Simulation summary

When NiAs-type MgTe (P63/mmc, hexagonal) (-3% biaxial strain in the (11-20) plane) is calculated with PBEsol, the lowest optical phonon at the zone centre (negative if imaginary) is 100.6 cm⁻¹, the mean electronic relative permittivity is 9.105 and the long-wavelength refractive index (mean over directions) is 3.018.
We ran PBEsol on Ca2BiTaO6 (R-3) and found that its lowest optical phonon at the zone centre (negative if imaginary) is 95.26 cm⁻¹, its mean electronic relative permittivity is 5.488, its long-wavelength refractive index (mean over directions) is 2.343 and its birefringence (extraordinary less ordinary index) is -0.037.
When ErScO2 (R-3m, rhombohedral) is calculated with SevenNet-l3i5 (machine-learned potential), the lowest optical phonon at the zone centre (negative if imaginary) is 107.7 cm⁻¹.
When ordered Al0.75Ga0.25P0.5As0.5 (Amm2, orthorhombic) (-0.8% uniaxial strain along [100]) is calculated with r²SCAN, the lowest optical phonon at the zone centre (negative if imaginary) is 80.68 cm⁻¹, the mean electronic relative permittivity is 8.351 and the long-wavelength refractive index (mean over directions) is 2.890.
When ReMoS3Te (P3m1, trigonal) (at 6 GPa) is calculated with r2SCAN+D3(BJ), the lowest optical phonon at the zone centre (negative if imaginary) is 40.09 cm⁻¹.
When Zn3Se2Te (P3m1) is calculated with PET-OMat-S (machine-learned potential), the lowest optical phonon at the zone centre (negative if imaginary) is 39.61 cm⁻¹, the mean lattice thermal conductivity at 300 K is 8.962 W/(m K), the lattice thermal conductivity across the c axis at 300 K is 9.490 W/(m K), the lattice thermal conductivity along the c axis at 300 K is 7.906 W/(m K) and the mean lattice thermal conductivity at 300 K with a single isotope of each element is 9.325 W/(m K).
We ran PBEsol on InAl2NAs2 (Imm2, orthorhombic) (-2.25% biaxial strain in the (100) plane, other dimensions held) and found that its lowest optical phonon at the zone centre (negative if imaginary) is 87.00 cm⁻¹.
When NbPdCu4 (F-43m, cubic) is calculated with HSE06, the lowest optical phonon at the zone centre (negative if imaginary) is 92.03 cm⁻¹.
When cubic CaZrF6 (Fm-3m) is calculated with PBEsol, the lowest optical phonon at the zone centre (negative if imaginary) is 30.44 cm⁻¹.
When GaSi5 (P-6m2, hexagonal) is calculated with SevenNet-l3i5 (machine-learned potential), the lowest optical phonon at the zone centre (negative if imaginary) is -48.85 cm⁻¹.
When InGaAsP (P-4m2) (+1.5% uniaxial strain along [001], other dimensions held) is calculated with HISS, the lowest optical phonon at the zone centre (negative if imaginary) is 59.57 cm⁻¹.
When CoAsO4 (C2/m, monoclinic) (-2.4% biaxial strain in the (100) plane) is calculated with r2SCAN+D3(BJ), the lowest optical phonon at the zone centre (negative if imaginary) is 244.6 cm⁻¹.
When ordered Al0.75Ga0.25O (P1, triclinic) (+1.2% uniaxial strain along [001]) is calculated with PBEsol, the lowest optical phonon at the zone centre (negative if imaginary) is 142.7 cm⁻¹, the mean electronic relative permittivity is 4.297 and the long-wavelength refractive index (mean over directions) is 2.073.
We ran r²SCAN on Mg2C (Fm-3m, cubic) and found that its lowest optical phonon at the zone centre (negative if imaginary) is 381.2 cm⁻¹, its mean electronic relative permittivity is 7.758, its long-wavelength refractive index (mean over directions) is 2.785 and its birefringence (extraordinary less ordinary index) is 0.000.
We ran BEEF-vdW on ordered In0.5Al0.5Ge (P4/mmm, tetragonal) and found that its lowest optical phonon at the zone centre (negative if imaginary) is 37.22 cm⁻¹.
When V5Ni (Cmmm) is calculated with HSE06, the lowest optical phonon at the zone centre (negative if imaginary) is 126.8 cm⁻¹.